Simulation summary

crystal  space group  method  valley splitting of the valence edge in r2SCAN [meV]
ordered Ga0.5Al0.5Sb  I-42d  r²SCAN with spin-orbit coupling  0.000
Al2CdSiSb4  I-42m  r²SCAN with spin-orbit coupling  0.000